{"compound": "4H-SiC", "space_group": "P63mc", "system": "As on Si's site next to interstitial H, on the quasi-cubic site of Si, net spin 0 μB at charge +2 and 1 μB at charge +1, in a metastable form at charge +2", "method": "DFT-r2SCAN", "remark": "one charge is never the lowest (negative U); the pair isn't bound at some charges; one vibration describes it poorly; from an extrapolated curve; such values missed their lab check", "electron–phonon coupling strength (Huang–Rhys factor) in charge state +1, from the geometry of charge state +2": 17}
{"compound": "low quartz (silica)", "system": "Mg_Si-Vac_O associate, N↑ − N↓ equivalent to 0 μB at q = 0 and 1 μB at q = -1, higher-lying local minimum at q = 0", "method": "HISS", "remark": "it has rearranged away from the named sites; one vibration describes it poorly; such values missed their lab check", "electron–phonon coupling strength (Huang–Rhys factor) in charge state 0, from the geometry of charge state -1": 91, "ħΩ (charge 0, 0/-1 configuration coordinate) [meV]": 25, "electron–phonon coupling strength (Huang–Rhys factor) in charge state -1, from the geometry of charge state 0": 84, "ħΩ (charge -1, 0/-1 configuration coordinate) [meV]": 34, "emission FWHM at 0 K for electron capture in charge state 0 [eV]": 0.66, "emission FWHM at 0 K for hole capture in charge state -1 [eV]": 0.69}
{"compound": "β-silicon nitride", "space_group": "No. 176", "system": "C_N-H_i associate, N site type: 3 × Si at mean 1.73 Å, spin polarization 0 μB at q = +2 and 1 μB at q = +1, metastable minimum used for q = +1", "method": "DD-r2SCAN", "remark": "a lower electronic state was found; one charge is never the lowest (negative U); the pair isn't bound at some charges; one vibration describes it poorly; such values missed their lab check", "electron–phonon coupling strength (Huang–Rhys factor) in charge state +2, from the geometry of charge state +1": 20, "ħΩ (charge +2, +2/+1 configuration coordinate) [meV]": 67, "electron–phonon coupling strength (Huang–Rhys factor) in charge state +1, from the geometry of charge state +2": 71, "ħΩ (charge +1, +2/+1 configuration coordinate) [meV]": 48, "emission FWHM at 0 K for electron capture in charge state +2 [eV]": 0.86}
{"compound": "diamond cubic silicon", "system": "Al_Si-O_i associate, μ_tot(q = +1) = 0 μB, μ_tot(q = 0) = 1 μB", "method": "DFT-HSE06", "remark": "one charge is never the lowest (negative U); one vibration describes it poorly; from an extrapolated curve; such values missed their lab check", "electron–phonon coupling strength (Huang–Rhys factor) in charge state +1, from the geometry of charge state 0": 17, "electron–phonon coupling strength (Huang–Rhys factor) in charge state 0, from the geometry of charge state +1": 41}
{"compound": "zinc-blende gallium arsenide", "space_group": "No. 216", "system": "O_As-H_i associate, μ_tot(q = +2) = 0 μB, μ_tot(q = +1) = 1 μB", "method": "HISS", "remark": "one charge is never the lowest (negative U); one vibration describes it poorly; such values missed their lab check", "electron–phonon coupling strength (Huang–Rhys factor) in charge state +2, from the geometry of charge state +1": 22, "ħΩ (charge +2, +2/+1 configuration coordinate) [meV]": 27, "electron–phonon coupling strength (Huang–Rhys factor) in charge state +1, from the geometry of charge state +2": 20, "ħΩ (charge +1, +2/+1 configuration coordinate) [meV]": 28, "emission FWHM at 0 K for electron capture in charge state +2 [eV]": 0.10}
{"compound": "θ-alumina", "system": "Vac_O defect, O site with 3 Al ligands, mean bond length 1.83 Å, net spin moment 0 μB when the charge is +2 and 1 μB when it is +1", "method": "HISS", "remark": "one charge is never the lowest (negative U); one vibration describes it poorly; such values missed their lab check", "electron–phonon coupling strength (Huang–Rhys factor) in charge state +2, from the geometry of charge state +1": 64, "ħΩ (charge +2, +2/+1 configuration coordinate) [meV]": 37, "electron–phonon coupling strength (Huang–Rhys factor) in charge state +1, from the geometry of charge state +2": 54, "ħΩ (charge +1, +2/+1 configuration coordinate) [meV]": 40, "emission FWHM at 0 K for electron capture in charge state +2 [eV]": 0.50, "emission FWHM at 0 K for hole capture in charge state +1 [eV]": 0.65}
{"compound": "ordered Hf0.5Zr0.5O2", "space_group": "No. 7", "system": "N_i defect, N↑ − N↓ equivalent to 0 μB at q = +3 and 1 μB at q = +2, higher-lying local minimum at q = +2", "method": "DFT-r2SCAN", "remark": "one vibration describes it poorly; such values missed their lab check", "electron–phonon coupling strength (Huang–Rhys factor) in charge state +3, from the geometry of charge state +2": 28, "ħΩ (charge +3, +3/+2 configuration coordinate) [meV]": 46, "ħΩ (charge +2, +3/+2 configuration coordinate) [meV]": 36}
{"compound": "β-gallium oxide", "space_group": "No. 12", "system": "N_O-Vac_Ga associate, with the Ga site 4-coordinated by O (⟨d⟩ = 1.84 Å) and the O site 3-coordinated by Ga (⟨d⟩ = 1.87 Å), net spin moment 0 μ_B at q = -2, 1 μ_B at q = -3", "method": "DFT-r2SCAN", "remark": "one charge is never the lowest (negative U); a lower electronic state was found; the pair isn't bound at some charges; one vibration describes it poorly; from an extrapolated curve; such values missed their lab check", "electron–phonon coupling strength (Huang–Rhys factor) in charge state -3, from the geometry of charge state -2": 110}
{"compound": "bixbyite indium oxide", "space_group": "No. 206", "system": "Mg_In-Vac_In associate, In sites: CN = 6 to O, d_avg = 2.18 Å, and CN = 6 to O, d_avg = 2.19 Å, M = 0 μB (q = -2), 1 μB (q = -3), metastable at q = -2", "method": "DFT-r2SCAN", "remark": "one charge is never the lowest (negative U); a lower electronic state was found; the pair isn't bound at some charges; one vibration describes it poorly; such values missed their lab check", "electron–phonon coupling strength (Huang–Rhys factor) in charge state -2, from the geometry of charge state -3": 20, "ħΩ (charge -2, -2/-3 configuration coordinate) [meV]": 50, "ħΩ (charge -3, -2/-3 configuration coordinate) [meV]": 32}
{"compound": "BN", "space_group": "F-43m", "system": "interstitial B, net spin 1 μB at charge +2 and 0 μB at charge +1", "method": "HISS", "remark": "one charge is never the lowest (negative U); one vibration describes it poorly; such values missed their lab check", "electron–phonon coupling strength (Huang–Rhys factor) in charge state +2, from the geometry of charge state +1": 13, "ħΩ (charge +2, +2/+1 configuration coordinate) [meV]": 92, "electron–phonon coupling strength (Huang–Rhys factor) in charge state +1, from the geometry of charge state +2": 32, "ħΩ (charge +1, +2/+1 configuration coordinate) [meV]": 94}
{"compound": "hexagonal lanthanum oxide", "space_group": "No. 164", "system": "Sn_La defect, N↑ − N↓ equivalent to 0 μB at q = -1 and 1 μB at q = -2, higher-lying local minimum at q = -1", "method": "DFT-HSE06", "remark": "one charge is never the lowest (negative U); one vibration describes it poorly; such values missed their lab check", "electron–phonon coupling strength (Huang–Rhys factor) in charge state -1, from the geometry of charge state -2": 79, "ħΩ (charge -1, -1/-2 configuration coordinate) [meV]": 21, "ħΩ (charge -2, -1/-2 configuration coordinate) [meV]": 13}
{"compound": "α-gallium nitride", "system": "P_N-Vac_Ga associate, μ_tot(q = 0) = 1 μB, μ_tot(q = -1) = 0 μB", "method": "DFT-r2SCAN", "remark": "the same atoms are lower as another defect; it has rearranged away from the named sites; one charge would lose its carrier to a band; one vibration describes it poorly; such values missed their lab check", "electron–phonon coupling strength (Huang–Rhys factor) in charge state 0, from the geometry of charge state -1": 50, "ħΩ (charge 0, 0/-1 configuration coordinate) [meV]": 37, "ħΩ (charge -1, 0/-1 configuration coordinate) [meV]": 29, "emission FWHM at 0 K for hole capture in charge state -1 [eV]": 0.31}
{"compound": "cubic gallium phosphide", "system": "Cl_P defect, μ_tot(q = +1) = 1 μB, μ_tot(q = 0) = 0 μB", "method": "DFT-HSE06", "remark": "one charge is never the lowest (negative U); one vibration describes it poorly; such values missed their lab check", "electron–phonon coupling strength (Huang–Rhys factor) in charge state +1, from the geometry of charge state 0": 110, "ħΩ (charge +1, +1/0 configuration coordinate) [meV]": 13, "electron–phonon coupling strength (Huang–Rhys factor) in charge state 0, from the geometry of charge state +1": 29, "ħΩ (charge 0, +1/0 configuration coordinate) [meV]": 19}
{"compound": "wurtzite zinc oxide", "system": "Au_Zn defect, μ_tot(q = +1) = 0 μB, μ_tot(q = 0) = 1 μB", "method": "DFT-r2SCAN", "remark": "one vibration describes it poorly; from an extrapolated curve; such values missed their lab check", "electron–phonon coupling strength (Huang–Rhys factor) in charge state +1, from the geometry of charge state 0": 11, "electron–phonon coupling strength (Huang–Rhys factor) in charge state 0, from the geometry of charge state +1": 43}
{"compound": "cubic aluminum arsenide", "system": "H_i defect, μ_tot(q = +1) = 0 μB, μ_tot(q = 0) = 1 μB", "method": "HISS", "remark": "one charge is never the lowest (negative U); one vibration describes it poorly; such values missed their lab check", "electron–phonon coupling strength (Huang–Rhys factor) in charge state +1, from the geometry of charge state 0": 65, "ħΩ (charge +1, +1/0 configuration coordinate) [meV]": 30, "ħΩ (charge 0, +1/0 configuration coordinate) [meV]": 32}